First-principles data

| Compound | Case | Theory | Remark | Result |
|---|---|---|---|---|
| Σ17 (223)[1-10] symmetric tilt grain boundary in L12 Al3Sc | - | r2SCAN + Landauer transport | this method missed its lab check on pure metals' clean boundaries | RA 1.57 fΩ m²; 1 − T̄ (T̄ = mean electron transmission probability) 46.4 %; area-normalised Landauer conductance, G/A 0.2964 ×10¹⁵ S/m² |
| Pca2₁ ZrO₂ with 3.12% Ca on cation sites, compensated by vacancies on 1.56% of O sites | (001) thin film under +1% biaxial strain, one quasirandom Zr₃₁CaO₆₃ supercell | LDA | not checked against measurements | computed VBM–CBM gap (counting any defect levels) 3.4 eV |